crystal  space group  case  theory  remark  result
aqueous cleavage of the Si-O bond of Si(OH)2-O in the ring Si(OH)2O(SiH2O)4 (a cluster model of SiO2) by F⁻  -  3 further explicit waters, etchant at 1 mol/L, associative path  r2SCAN-D4/SMD//B3LYP-D4  this method missed its lab check; the change with temperature is unreliable  log10 of the Eyring rate per bond in s⁻¹ (80 °C, 1 mol/L of etchant) 4.2
diamond cubic elemental silicon  -  vacancy-assisted diffusion of substitutional gallium on silicon sites, path: the lowest for long-range travel, charge -1  DFT-r2SCAN  it may have changed its form; this method missed its lab check  migration barrier at -2% biaxial strain in the (001) plane in the most favourable orientation 1.021 eV
fluorine incorporated in place of oxygen in an amorphous Ga-Zn-O network (Ga-to-Zn ratio of 1 to 1)  -  charge +1, as a fluoride ion, with F bonded to Ga at 1.94 Å, Ga at 1.98 Å, Zn at 2.43 Å  DFT-r2SCAN  a learned potential made the glass  highest harmonic wavenumber of the defect's atoms, with the host held 391 cm-1; Bader charge of that F -0.79 e
a-InGaZnO4 obtained at a quenching rate of 3 K ps⁻¹  -  Ga atom (bonded to 4 O; 1.83 Å from the defect) at an O vacancy holding one H (charge +1; as H on metal; the missing O was bonded to 2 Ga and 1 Zn; nearest metals Ga at 1.8 Å, Ga at 2.0 Å, Zn at 2.7 Å, Zn at 2.9 Å and Zn at 3.2 Å)  DFT-r2SCAN  such values missed their lab check; a learned potential made the glass  quadrupole coupling C_Q of ⁷¹Ga 26.8 MHz; field-gradient asymmetry η 0.46
(001)-oriented monoclinic HfO2 after surface hydroxylation (7.6 × 10¹⁴ OH/cm² in bridging sites)  -  surface Hf atom (bonded to 6 O, and to N of the adsorbate; 0.9 Å below the adsorbate-free surface's top heavy atom) beside the adsorbed product of the step O-H* + Hf(NMe2)4 → O-Hf(NMe2)3* + HNMe2, coverage 0.95 per nm²  PBEsol ΔSCF on r2SCAN+rVV10 geometries  its lab check passed, but had no case like this; its calibration, in a metal, may not carry over; the product may have lower forms; less sure for a transition metal in a compound  core-level Hf 4f7/2 binding energy (from the vacuum level of the adsorbate-free surface, calibrated to one measured line) 20.95 eV
gas-phase dissociative electron attachment e⁻ + iPr → CH3CH + CH3⁻  -  parent molecule: isopropyl radical  CCSD(T)//ωB97X-D3(BJ)  not checked against measurements; a ground state's spin is unsure  thermochemical threshold energy at 0 K 4.10 eV
clean NiSi(010) slab (Miller indices referred to the Pnma cell with b shortest)  -  O atom (bonded to C; O-C 1.14 Å; one of 2 alike) of intact adsorbed Co(CO)3(NO), coverage 0.89 per nm²  RPBE ΔSCF on r2SCAN+rVV10 geometries  its lab check passed, but had no case like this; the thin slab distorts; the surface is metastable, as it has a lower form; partly dissociated, with a bond stretched by over 18%; a bond of the surface opens  core-level O 1s binding energy (from the Fermi level, calibrated to one measured line) 532.66 eV
gas-phase ion-pair formation e⁻ + Si(NEtMe)(OMe)2 → Si(OMe)2⁺ + NEtMe⁻ + e⁻  -  -  B2GP-PLYP-D3(BJ)//ωB97X-D3(BJ)  not checked against measurements  thermochemical threshold energy at 0 K 9.80 eV
perovskite SrTiO3:Ca (4 Ca_Sr per 8 f.u.)  -  one quasi-random cell, (110) film at +2% biaxial strain, space group P1, pseudocubic axes a ≤ b  DFT (LDA)  not checked against measurements; the perovskite cell's tilts and polarity may come from its cation order; for one orientation of the dopants; omits the quantum motion that keeps real SrTiO3 non-polar; includes local shifts around the defects  mean polar displacement of Ti along a 0.042 Å; mean polar displacement of Ti along b 0.140 Å; mean polar displacement of Ti along c 0.044 Å
a-SiO2 functionalized with OH at 4.1 groups/nm²  -  surface O atom (bonded to Si, and to Si of the adsorbate; 0.3 Å below the adsorbate-free surface's top heavy atom; one of 2 alike) beside the adsorbed product of the step O-H* + O-Si(nPr)Cl2* → (O)2Si(nPr)Cl* + HCl (earlier: Si(nPr)Cl3 binds at O-H and loses Cl as HCl), coverage 0.69 per nm²  r2SCAN+rVV10  one small patch, and a learned potential made the glass; the surface is metastable, as it has a lower form; the product may have lower forms  bond length O-Si 1.62 Å; bond length O-Si (to the adsorbate) 1.63 Å
aqueous reaction of the H2F3⁻ ion with B(OH)2-OSi(OH)3 (a model cluster for borosilicate glass) that breaks the B–O bond  -  3 further explicit waters, etchant at 1 mol/L, associative path  ωB97M-V/C-PCM//B3LYP-D4  this method missed its lab check  Gibbs energy of the reactant complex relative to the separated reactants (25 °C) 11.7 kJ/mol; Gibbs energy of the first transition state relative to the separated reactants (B-F forms and H transfer, 25 °C) 41.0 kJ/mol; Gibbs energy of the first intermediate relative to the separated reactants (adduct, 25 °C) 16.1 kJ/mol; Gibbs energy of the second intermediate relative to the separated reactants (adduct, 25 °C) 25.6 kJ/mol; Gibbs energy of the third transition state relative to the separated reactants (B-O breaks, 25 °C) 29.0 kJ/mol; Gibbs energy of the product complex relative to the separated reactants (25 °C) -1.9 kJ/mol
cyclo[CH(SiCl)CHCHCHCH] adsorbed on Si-terminated NiSi2(111)  -  -  rev-vdW-DF2  -  net Bader charge on the adsorbate -0.97 e; work function change on adsorption (one adsorbate per 1.15 nm²) -0.22 eV; highest harmonic wavenumber of the adsorbate 3109 cm-1
SiClF3* → SiClF2* + F* on the Si-terminated Mo3Si(110) surface  -  -  RPBE//rev-vdW-DF2  -  energy of the transition state relative to the gas-phase reactant 1.20 eV
hcp Ru (30-37)[1-210] symmetric tilt boundary  -  -  DFT-r2SCAN  -  shortest Ru-Ru distance 2.44 Å
TaCoB2 (tantalum cobalt boride)  Pnma  r2SCAN structure, axes b < a < c  DFT-HSE06  -  ballistic conductance per area (across the (111) plane) 0.203 ×10¹⁵ S/m²
wurtzite GaN  P63mc  interstitial Pt, in its lowest form at each charge  DFT-r2SCAN  not checked against measurements  relaxation volume (charge 0) 23.1 Å³; slope of the formation energy with tensile biaxial strain in the (001) plane (charge 0) -478 meV/%; slope of the formation energy with tensile strain under uniaxial stress along [100] (charge 0, minimum over orientations) -194 meV/%; slope of the formation energy with tensile strain under uniaxial stress along [100] (charge 0, maximum over orientations) -97 meV/%
the reaction HCN* → CN* + H* on Si-terminated TaSi2(10-12)  -  -  r2SCAN+rVV10//rev-vdW-DF2  the same calculation in rev-vdW-DF2 missed its lab check; the surface itself rearranges  activation barrier from the adsorbed reactant 1.13 eV; energy of the transition state relative to the gas-phase reactant -1.09 eV
In/Ta co-substituted Pca2₁ HfO2 (In on 3.12% of cation sites, Ta on 3.12% of cation sites)  -  stress-free, one quasi-random Hf30InTaO64 cell, uniform polarization reversal with oxygen crossing the cation planes, through Pbcm  r2SCAN+rVV10  not checked against measurements  switching barrier 165.8 meV per formula unit; energy of the reversed state relative to the start, with the dopants left in place -0.1 meV per formula unit; spontaneous polarization (half the charge switched along c) 68.2 μC/cm²
isolated neutral Mn–Ni diatomic system  -  lowest electronic state found, classical scattering by the repulsive part of the potential, by centre-of-mass energy  scalar-relativistic PBE0  not checked against measurements  momentum-transfer cross section (at 100 eV) 3.07 Å²; momentum-transfer cross section (at 300 eV) 1.91 Å²; momentum-transfer cross section (at 1000 eV) 1.03 Å²; momentum-transfer cross section (at 3000 eV) 0.550 Å²
sinoite (disilicon dinitride oxide)  -  hydrogen interstitial defect paired with a hydrogen interstitial defect, charge +1, spin 1/2, about C1 symmetry, nucleus: N with 1 H at 1.06 Å and 3 Si at 1.82 to 1.84 Å, 2.55 Å from the atom with the most spin  DFT-HSE06  this charge is never the stable one  isotropic ¹⁴N hyperfine coupling a 11.4 MHz; axial ¹⁴N hyperfine coupling b (A∥ = a + 2b) 3.48 MHz; quadrupole coupling eQVzz/h of ¹⁴N 1.19 MHz; field-gradient asymmetry η 0.07; net spin on the atom (in its Voronoi cell) 0.053 electrons; net s spin on the atom (in its PAW sphere) 0.005 electrons
bare RuAl(110)  -  I atom (in I3Ti; bonded to Ti, and to 2 Ru of the surface; one of 2 alike) of reacted TiI4 (split into I3Ti (on Al and Ru) and I (on Al and Ru)), coverage 1.00 per nm²  PBEsol ΔSCF on r2SCAN+rVV10 geometries  not checked against measurements; other products may be lower  core-level I 3d5/2 binding-energy shift (relative to I bonded to Ti in gaseous titanium tetraiodide, after adding the adsorbate-free surface's work function) -1.54 eV
germanium-I  -  antimony at a substitutional site paired with a hydrogen interstitial defect, at the measured lattice, charge 0, C3v symmetry, local vibrational mode: the 2nd highest of 2, a bend or wag of H across its bond to Ge, 2-fold degenerate  DFT-r2SCAN  the cell may be too small  harmonic wavenumber 756 cm-1; harmonic wavenumber (64-site cell, one k-point) 771 cm-1; harmonic wavenumber (D in place of the defect's H) 536 cm-1
amorphous Si3N4 surface terminated with 4.3 NH2 and 4.3 NH per nm²  -  etch step (*N)3Si(NH2) + H2O(g) → (*N)3Si(OH) + NH3(g) (H2O replacing NH2), at the Si that starts bonded to N at 1.73, N at 1.73, N at 1.79 and N at 1.79 Å, whose 1.73 Å bond breaks, 1.16 nm² cell  rev-vdW-DF2//r2SCAN+rVV10  not checked against measurements; one patch of a glass that a learned potential made; one site of one small amorphous model; the surface is metastable, as it has a lower form  adsorption energy before reaction (negative if bound) -0.72 eV
(012) twin boundary in the monoclinic phase of ZrO2  -  -  DFT-HSE06  not checked against measurements; a lower structure may exist; may depend on the cell's size  grain boundary energy 1.469 J/m²
zinc blende indium(III) phosphide  -  carbon replacing phosphorus, in its lowest form at each charge  DFT-r2SCAN  -  isotropic principal value of the elastic dipole (positive if it expands the crystal) (charge -1, Fermi level at the valence band top) -9.5 eV
Ca-Ag compound CaAg  Cmcm  -  r2SCAN + Boltzmann transport  this method missed its lab check  electron mean free path at 295 K, as ρλ over the phonon-limited resistivity (along a) 11.7 nm; electron mean free path at 295 K, as ρλ over the phonon-limited resistivity (along b) 11.4 nm; electron mean free path at 295 K, as ρλ over the phonon-limited resistivity (along c) 13.5 nm; current-weighted electron mean free path at 295 K (along a) 13.6 nm; current-weighted electron mean free path at 295 K (along b) 13.6 nm; current-weighted electron mean free path at 295 K (along c) 14.8 nm
gaseous Ir(cyclo[C(CH2)CHCHCHCH])(cod)  -  cod: 1,5-cyclooctadiene  ωB97M-V//ωB97X-D3(BJ)  -  ground-state spin multiplicity 2
TaClBr2 + Br⁻ channel of DEA to gaseous TaClBr3  -  -  CCSD(T)//ωB97X-D3(BJ)  not checked against measurements; a ground state's spin is unsure  thermochemical threshold energy at 0 K 0.49 eV
amorphous InGaZnO_x (In/Ga/Zn molar ratio 3/2/1)  -  O atom (neighbours Zn at 2.03 Å (which has 5 O), In at 2.13 Å (5 O), In at 2.17 Å (5 O), In at 2.19 Å (4 O); 2.76 Å from the defect) at an O vacancy (charge +1; the missing O was bonded to 3 In and 1 Ga; nearest metals In at 1.9 Å, In at 2.3 Å, In at 2.5 Å, Ga at 2.8 Å and In at 3.8 Å)  HSE06 on r2SCAN geometries  a learned potential made the glass; it may ionize in a larger cell; this form is never the stable one in HSE06  net s spin on the atom (in its PAW sphere) 0.013 electrons; net p spin on the atom (in its PAW sphere) 0.068 electrons
an isolated pair of neutral Tc and La atoms  -  lowest electronic state found, relative to the separate atoms  scalar-relativistic LDA  not checked against measurements  interaction energy (1.4 Å apart) 28.71 eV; interaction energy (1.5 Å apart) 13.90 eV; interaction energy (1.6 Å apart) 4.700 eV; interaction energy (1.8 Å apart) -4.021 eV; interaction energy (2 Å apart) -6.261 eV
bare Ir(111)  -  etch step NF3(g) → F (on 1 Ir) + NF2 (on 1 Ir) (NF3 breaking its N-F bond), 1.02 nm² cell  r2SCAN+rVV10  -  zero-point correction to the activation barrier (from the adsorbed state) -0.03 eV; zero-point correction to the transition-state energy (relative to the separated reactants) -0.02 eV; zero-point correction to the adsorption energy before reaction 0.01 eV; zero-point correction to the reaction energy (from the separated reactants to the product) -0.03 eV
TaN(001)–amorphous HfO2–TaN(001) junction with O added at an areal density of 4.8 nm⁻²  -  Hf atom (bonded to 5 O at 2.01 to 2.15 Å; 3.6 Å into the amorphous HfO2 from the electrode's outer plane) in a stack  DFT-r2SCAN  one small model of the interface; the stack has a lower, rebuilt form  Bader charge of Hf (ground state) 2.68 e